Computed values

Calculations on the reaction MoCl5 → MoCl4* + Cl* at a full inhibitor layer of butanethiol (bound by BuSH → C4H9S* + H*; 4.4 per nm²), less one molecule per cell, on bare NiSi(010), in the setting Pnma, whose b is the shortest axis (1.13 nm² cell) with r2SCAN+rVV10 (remark: an unconfirmed saddle; the reference layer relaxed to a lower form; the slab has a lower form) yield a reacting Mo-Cl distance at the transition state of 3.31 Å, a reacting Mo-Si distance at the transition state of 3.44 Å and a reacting Cl-Si distance at the transition state of 2.94 Å.

Calculations on H2 adsorbed on β-Si3N4(0001) with 6.0 OH and 6.0 NH per nm², carrying the product of O-H* + Ru(EtCp)(NC4H4) → O-Ru(EtCp)* + pyrrole (1.50 nm² cell) with r2SCAN+rVV10 (remark: not checked against measurements; the slab has a lower form) yield a molecular adsorption energy (negative if bound) of -0.62 eV.

Calculations on the reaction PC4H11O3* + PC4H10O3* → P2C8H19O5* + H2O* at a full inhibitor layer of butylphosphonic acid (bound by BuPO3H2 → PC4H10O3* + ½ H2; 5.7 per nm²) on clean Ru(0001) (1.57 nm² cell) with transition-state theory on r2SCAN+rVV10 (remark: this method missed its lab check on layers' densities and losses; a lower path may exist; faster ways of decomposing weren't searched; other bonds change too; the product can fall back, so it assumes a further step that takes 1 s; the products may lie far above their lowest places; with estimated vibrations) yield a log10 of the net rate per site in s⁻¹, ignoring competing reactions (150 °C) of -9.8, a log10 of the net rate per site in s⁻¹, ignoring competing reactions (250 °C) of -7.9, a log10 of the net rate per site in s⁻¹, ignoring competing reactions (350 °C) of -6.7 and a log10 of the net rate per site in s⁻¹, ignoring competing reactions (450 °C) of -5.8.

Calculations on the reaction C8H18O3P* + H2 → OctPO3H2 + H* at a full inhibitor layer of octylphosphonic acid (bound by OctPO3H2 → PC8H18O3* + ½ H2; 5.9 per nm²) on clean Mo(110) (1.54 nm² cell, gas at 10 Pa) with transition-state theory on r2SCAN+rVV10 (remark: this method missed its lab check on layers' densities and losses) yield a log10 of the reaction probability per collision (250 °C) of -13.8.

With optB88-vdW//r2SCAN+rVV10, we obtain for (cyclopentadienyl)tris(dimethylamido)hafnium adsorbed on chlorinated monoclinic HfO2(-111), with 2.3 terminal Cl and 6.9 bridging Cl per nm² (1.31 nm² cell) (remark: not checked against measurements; includes the strain of a crowded layer) a molecular adsorption energy (negative if bound) of -0.94 eV.

With transition-state theory on optB88-vdW//r2SCAN+rVV10, we obtain for tetrakis(dimethylamido)hafnium adsorbed on a full inhibitor layer of (dimethylamino)trimethylsilane (bound by SiMe3(NMe2) → SiC3H9* + C2H6N*; 1.2 per nm²) on W(110), with half a layer of O in threefold hollows (2×1) (1.70 nm² cell) (remark: not checked against measurements; with estimated vibrations) a Arrhenius activation energy of molecular desorption (250 °C) of 0.97 eV, a log10 of the rate constant of molecular desorption in s⁻¹ (150 °C) of 7.5, a log10 of the rate constant of molecular desorption in s⁻¹ (250 °C) of 9.8 and a log10 of the rate constant of molecular desorption in s⁻¹ (350 °C) of 11.2.

With HSE06-D3(BJ)//r2SCAN+rVV10, we obtain for the reaction Si-H* + RuO4 → Si-(RuO4·H)* on (101) face of α-cristobalite (SiO2) bearing 4.9 silicon–hydrogen bonds per square nanometer (1.63 nm² cell) (remark: r2SCAN+rVV10 missed its lab check on barriers; a lower, reacted state exists) an activation barrier (from the adsorbed state) of 0.42 eV.

Calculations on (2,4-dimethylpentadienyl)(ethylcyclopentadienyl)ruthenium adsorbed on a full inhibitor layer of acetylacetone (enol) (bound by Hacac → C5H7O2* + ½ H2; 2.7 per nm²) on bare Cu(111) (1.48 nm² cell) with rev-vdW-DF2//r2SCAN+rVV10 (remark: not checked against measurements) yield a molecular adsorption energy (negative if bound) of -0.56 eV.

Calculations on the reaction [C6H6N]* + ZrCp(NMe2)3 → NMe2* + [C6H6N]Zr(C5H5)(NMe2)2 (ZrCp(NMe2)3 = (cyclopentadienyl)tris(dimethylamido)zirconium) at a full inhibitor layer of aniline (bound by aniline → C6H6N* + ½ H2; 4.5 per nm²) on clean TiN(100) (1.78 nm² cell) with rev-vdW-DF2//r2SCAN+rVV10 (remark: not checked against measurements; from a constrained structure, not a true saddle; its electronic state is in doubt) yield an activation barrier (from the adsorbed state) of 5.86 eV.

Calculations on the reaction [C6H6N]* + HfCl4 → Cl* + [C6H6N]HfCl3 at a full inhibitor layer of aniline (bound by aniline + OH* → C6H6N* + H2O; 4.9 per nm²), less one molecule per cell, on OH-terminated wurtzite ZnO(0001) with a bridging hydroxyl density of 5.6 nm⁻² (1.44 nm² cell, gas at 10 Pa) with transition-state theory on rev-vdW-DF2//r2SCAN+rVV10 (remark: not checked against measurements; from a constrained structure, not a true saddle; the constraint may raise the top; the polar slab has an unscreened field; with estimated vibrations) yield a log10 of the rate constant of the reaction from the adsorbed state in s⁻¹ (250 °C) of -1.0.

Calculations on the reaction O-H* + MoO2Cl2 → O-MoO2Cl* + HCl at a full inhibitor layer of octylphosphonic acid (bound by OctPO3H2 → OctPO3H2*; 4.5 per nm²), less one molecule per cell, on amorphous Al2O3 with 7.2 OH/nm² (1.11 nm² cell) with HSE06-D3(BJ)//r2SCAN+rVV10 (remark: not checked against measurements; one patch of a glass that a learned potential made; the reference layer relaxed to a lower form; the slab has a lower form) yield a reaction energy (from the separated reactants to the separated products) of 0.22 eV.

Calculations on the reaction Ge-H* + Ru(tmm)(CO)3 → Ge-Ru(CO)3(tmm·H)* (Ru(tmm)(CO)3 = tricarbonyl(trimethylenemethane)ruthenium) at a full inhibitor layer of (dimethylamino)trimethylsilane (bound by SiMe3(NMe2) + H* → SiC3H9* + C2H7N; 3.3 per nm²), less one molecule per cell, on Si0.5Ge0.5(100) carrying OH on the Si and H on the Ge of each dimer, alternately on either side of the row (1.22 nm² cell) with r2SCAN+rVV10 (remark: not checked against measurements; from a constrained structure, not a true saddle; one random arrangement of the alloy) yield a transition-state energy (relative to the separated reactants) of 0.73 eV, an activation barrier (from the adsorbed state) of 1.30 eV and a shift of the transition-state energy by the inhibitor (inhibited less uninhibited surface, each at its best site) of -0.31 eV.

With transition-state theory on optB88-vdW//r2SCAN+rVV10, we obtain for the reaction C4H9S* + H2O → BuSH + OH* at a full inhibitor layer of butanethiol (bound by BuSH + OH* → C4H9S* + H2O; 3.8 per nm²) on Ru(0001) surface covered by disordered RuO2 with 3.8 OH/nm² (Ru native-oxide model) (1.57 nm² cell, gas at 10 Pa) (remark: r2SCAN+rVV10 missed its lab check on layers' densities and losses; a higher saddle may lie on the way; a structure isn't fully relaxed; its electronic state is in doubt; one patch of a glass that a learned potential made; the loss may only thin the layer) a log10 of the net rate per site in s⁻¹, ignoring competing reactions (150 °C) of -12.6, a log10 of the net rate per site in s⁻¹, ignoring competing reactions (250 °C) of -9.2, a log10 of the net rate per site in s⁻¹, ignoring competing reactions (350 °C) of -7.2 and a log10 of the net rate per site in s⁻¹, ignoring competing reactions (450 °C) of -5.9.